* MoTaSe2S2 (P-6m2): LDA (remark: doubtful: the average over energy may be far from the value at the Fermi level itself, and can even change the other way) density of states within about 0.4 eV of the Fermi level 0.356 states/eV per atom
* wurtzite CdSe (P63mc, no. 186), As_Se center, 1 in 18: PBEsol lattice constant a 4.301 Å, lattice constant c 7.041 Å, mean distance from the doped site to its 4 nearest neighbours 2.571 Å, change in volume per atom -0.165 %
* AuInSn(0001) (R-3m, no. 166), 15.3 Å film: PET-OMAD-S (machine-learned potential) surface energy 0.5 J/m²
* CaCl2, thin film exposing the (111) face, about 8 Å thick, with Br for the outermost Cl: r2SCAN electron affinity 2.3 eV
* YGa2(11-20) (P6/mmm, no. 191), 6.3 Å film: optB88-vdW (remark: doubtful: it includes the strain energy of another functional's geometry) surface energy 1.3 J/m²
* Co2Cu (C2/m), (100) surface, 9.0 Å film: PBEsol density of states within about 0.2 eV of the Fermi level 0.993 states/eV per atom, spin polarisation near the Fermi level -67.11 %, largest spin moment on one atom 1.776 μB
* YSc2AlN4 (Cmmm): PBE density 4.696 g/cm³, mean distance to the nearest neighbour 2.216 Å, lattice constant a 6.355 Å, lattice constant b 9.126 Å, lattice constant c 3.193 Å, mean distance from Sc to its 6 nearest neighbours 2.264 Å
* SrLaFe2O6 (R32, no. 155): PBEsol lattice constant a 5.377 Å, lattice constant c 13.12 Å
* Mg4SSe3 (P-6m2, no. 187): PET-OMat-S (machine-learned potential) volume 24 Å³ per atom
* ErAs (Fm-3m, no. 225): PBEsol (remark: not the ground state) lattice constant a 5.718 Å, density 8.603 g/cm³, mean distance to the nearest neighbour 2.859 Å, shortest distance between two atoms 2.859 Å [lab value: a = 5.75 Å (NaCl type)]
* Mn2Al5 (P4/mbm, no. 127), Zn_Mn center, 25% Zn: PBE density of states within about 0.4 eV of the Fermi level 0.457 states/eV per atom, spin polarisation near the Fermi level -16.81 %, net spin moment of the cell 5.169 μB, largest spin moment on one atom 1.983 μB
* TiVN2 (P4/mmm), (110) surface, 10.3 Å film: LDA (remark: doubtful: it includes the strain energy of another functional's geometry) surface energy 1.5 J/m²
* Si3C (P-4m2), P substituting for Si (next to 2 C), 4.17% P: GFN1-xTB (tight binding) density of states within about 0.4 eV of the Fermi level 0.163 states/eV per atom
* Li4PbSe2I2 (P4/mmm): PBE lattice constant a 4.710 Å, lattice constant c 11.48 Å
* ZrTaC2 (P4/mmm, no. 123), neutral Vac_C center (next to 2 Ta and 4 Zr), 32-atom cell: PBE density of states within about 0.4 eV of the Fermi level 0.279 states/eV per atom
* Tl2As2TiS6(10-10) (P-3, no. 147), 11.4 Å film: PBE calculated smallest direct gap 1.022 eV
* Cr2SOBr2, nanosheet: LDA largest spin moment on one atom 2.900 μB, energy of mixing from CrSBr and CrOBr as such sheets 193.1 meV/atom
* stishovite (SiO2) (P42/mnm), (110) surface, 14.8 Å film: r2SCAN ionization potential 8.3 eV [lab value: SiO2 (amorphous): ionisation energy = 9.4 eV]
* HfTiN(100) (Pmn21, no. 31), 4.7 Å film: MACE-MPA-0 (machine-learned potential) surface energy 2.2 J/m²
* rock salt MgO, neutral Li_i center, 54-atom cell, Mg-rich: PBE+D3 (remark: doubtful: it includes the strain energy of another functional's geometry) formation energy 4.3 eV
* TaSiC2(11-20) (R3m, no. 160), 4.8 Å film: PBE density of states within about 0.2 eV of the Fermi level 0.276 states/eV per atom
* In3AlGa2N6 (C2/m): PET-OMat-S (machine-learned potential) formation energy 0.0 eV per atom
* Zn4SnSiO8 (F-43m, no. 216): r2SCAN static dielectric constant 14
* InGaNAs (P3m1, no. 156), neutral Cu_i center, 36-atom cell, from the pure elements: r2SCAN formation energy 1.7 eV